Calculated properties

A niobium-on-zirconium substitution in GaZnTiZr (I-4m2) (1 in every 8 substituted) was studied in r2SCAN+SOC, where its electronic DOS in a window of about ±0.4 eV centered on the Fermi energy equals 0.702 states/eV per atom.

A neutral palladium monovacancy (site 3 of 4) in Pd9Hf2Mg (P4/mmm) (24-atom supercell) was studied in r²SCAN, where its average outward relaxation of the first-neighbor shell around the defect equals -0.037 Å and its maximum host-atom displacement equals 0.064 Å.